First-principles data

1. Fe-B-Ta glass (24 at.% B and 17 at.% Ta, balance Fe): r2SCAN meta-GGA (remark: a learned potential made the glass) material density 9.781 g cm⁻³, average coordination number 12.1, average distance between bonded atoms 2.517 Å, energy of formation from the elements -0.0163 eV atom⁻¹
2. amorphous In57Hf25Zn18 oxide: r2SCAN+rVV10 (remark: a learned potential made the glass) material density 7.377 g cm⁻³, Young's modulus E 108 GPa, average cation coordination number 5.51, average distance between bonded atoms 2.120 Å, energy of formation from the elements -2.30 eV atom⁻¹
3. amorphous Ge-Se-S-As (27 at.% Se, 24 at.% S and 22 at.% As, balance Ge): r2SCAN+rVV10 (remark: a learned potential made the glass) material density 3.938 g cm⁻³, Young's modulus E 22.2 GPa, average coordination number 2.74, average distance between bonded atoms 2.366 Å, energy of formation from the elements -0.141 eV atom⁻¹
4. amorphous Se-As-S (27 at.% As and 5 at.% S, balance Se): r2SCAN with HSE06's shift (remark: a learned potential made the glass; this method failed a lab check: Tauc gap, between like materials) theoretical E_Tauc 1.56 eV
5. amorphous B0.873N0.127:H (21 at.% H, 1.824 g/cm3): r2SCAN with HSE06's shift (remark: a learned potential made the glass; this method failed a lab check: refractive index) refractive index n at λ = 633 nm 2.531
6. amorphous Zr-Lu-O (cation ratio Zr:Lu = 79:21): r2SCAN with HSE06's shift (remark: a learned potential made the glass) theoretical E_Tauc 5.21 eV, refractive index n at λ = 633 nm 2.137
7. amorphous Ga23Se77: r2SCAN+rVV10 (remark: a learned potential made the glass) material density 4.510 g cm⁻³, Young's modulus E 20.4 GPa, average distance between bonded atoms 2.406 Å, energy of formation from the elements -0.288 eV atom⁻¹
8. amorphous Al–Zr–Si–O (20.2 at.% Al, 12.5 at.% Zr, 4 at.% Si and 63.3 at.% O): r2SCAN+rVV10 (remark: a learned potential made the glass) material density 3.970 g cm⁻³, Young's modulus E 142 GPa, average cation coordination number 5.09, average distance between bonded atoms 1.931 Å, energy of formation from the elements -3.34 eV atom⁻¹
9. amorphous zinc gallium indium silicon oxide (Zn0.66Ga0.22In0.06Si0.06O1.2): r2SCAN meta-GGA (remark: a learned potential made the glass) low-frequency dielectric constant 13.0
10. amorphous indium silicon tungsten magnesium oxide (In0.69Si0.16W0.09Mg0.06O1.685): r2SCAN meta-GGA (remark: a learned potential made the glass) low-frequency dielectric constant 14.0
11. amorphous aluminum zirconium oxide (Al0.72Zr0.28O1.64): r2SCAN with HSE06's shift (remark: a learned potential made the glass) theoretical E_Tauc 5.48 eV, refractive index n at λ = 633 nm 1.856
12. Fe-B-Zr glass (16 at.% B and 10 at.% Zr, balance Fe): r2SCAN meta-GGA (remark: a learned potential made the glass) material density 7.290 g cm⁻³, average coordination number 12.1, average distance between bonded atoms 2.554 Å, energy of formation from the elements 0.0223 eV atom⁻¹